First-principles data

At the r2SCAN level, IrMoO5 (Amm2, orthorhombic) shows a DOS within ~0.2 eV of EF of 0.245 states/eV per atom.

At the r2SCAN+SOC level, Pb7Bi2 (P-31m, trigonal) (-2.4% biaxial strain in the (0001) plane, other dimensions held) (remark: doubtful: the k-mesh, or the interpolation on it, may be too coarse) shows a DOS within ~0.2 eV of EF of 0.633 states/eV per atom, an elastic strain energy of 11.45 meV/atom and a half-trace of the in-plane stress tensor (compression negative) of -2.574 GPa.

According to PBEsol, Ag6ZnGa (P-6m2) (at 9 GPa) (remark: doubtful: the k-mesh, or the interpolation on it, may be too coarse) has a DOS within ~0.2 eV of EF of 0.263 states/eV per atom.

At the HSE06 level, WVTe4 (Cmm2) shows a DOS within ~0.2 eV of EF of 0.322 states/eV per atom.

As measured, FeAs (MnP type, Pnma) has an ordered moment of 0.51 μB (for Fe, double-helix order). According to PBEsol+SOC, FeAs (iron arsenide) (I41md, tetragonal) has a DOS within ~0.2 eV of EF of 0.951 states/eV per atom, a largest on-site spin moment of 1.796 μ_B and a magnitude of the largest atomic orbital magnetic moment of 0.031 μ_B.

At the r2SCAN+SOC level, AlMo5 (Cmmm, orthorhombic) (+1.5% biaxial strain in the (010) plane) shows a DOS within ~0.2 eV of EF of 0.789 states/eV per atom.

According to HSE06, Zr4Si2CN (P-3m1, trigonal) has a DOS within ~0.2 eV of EF of 0.303 states/eV per atom, a Voigt–Reuss–Hill shear modulus of 106.4 GPa, a Hill-averaged Young's modulus of 264.8 GPa, a stiffness matrix element C11 of 281.6 GPa, a stiffness matrix element C12 of 99.92 GPa and a stiffness matrix element C13 of 119.9 GPa.

At the r2SCAN-L level, CoRu2Sb (Fm-3m, cubic) shows a DOS within ~0.2 eV of EF of 0.992 states/eV per atom, a Fermi velocity averaged over the Fermi surface of 2.320 10⁵ m/s, a spin polarization around the Fermi energy of 10.35 % and a largest on-site spin moment of 1.748 μ_B.

At the r2SCAN level, Cs2NaNbOF5 (I4mm, tetragonal) (-0.5% uniaxial strain along [110]) shows a DOS within ~0.2 eV of EF of 0.547 states/eV per atom, an elastic strain energy of 0.091 meV/atom and an applied uniaxial stress (σ > 0 for tension) of -0.237 GPa.

At the AM05 level, YRh2GaGe (P4/nmm, tetragonal) (on the lattice of YRh2GaSi) shows a DOS within ~0.2 eV of EF of 0.611 states/eV per atom.

At the vdW-DF2 level, RuCo8 (I4/mmm) shows a DOS within ~0.2 eV of EF of 1.548 states/eV per atom, a spin polarization around the Fermi energy of -35.54 % and a largest on-site spin moment of 1.566 μ_B.

At the BEEF-vdW level, TiMo4Al (C2/m, monoclinic) (-1.5% uniaxial strain along [001]) shows a DOS within ~0.2 eV of EF of 0.817 states/eV per atom.